## ordered TiFeRhAl$_{0.5}$Ga$_{0.5}$ in P-4m2
HSE06 results
calculated bandgap: 1.13 eV

## Lu$_2$AsBi in P4/nmm
LDA results
calculated bandgap: 0.00 eV

## LiRuO$_3$ in R-3
HSE06 results
calculated bandgap: 0.24 eV

## ordered InAlAs$_{0.5}$P$_{2.5}$ in I-4m2
PBEsol results
calculated bandgap: 0.00 eV

## Cd$_2$OTe in I-42d, (100) biaxial strain, ε = -1.5%
EV93 results
calculated bandgap: 0.19 eV

## ordered Mg$_{0.4}$Hg$_{0.2}$Zn$_{0.4}$S in I-4m2
HSE06 results
calculated bandgap: 2.58 eV

## Sn$_2$PtS$_3$Se$_3$ in P3m1
HSE06+D3 results
calculated bandgap: 1.00 eV

## EuPt5 in P6/mmm
PBEsol results
calculated bandgap: 0.00 eV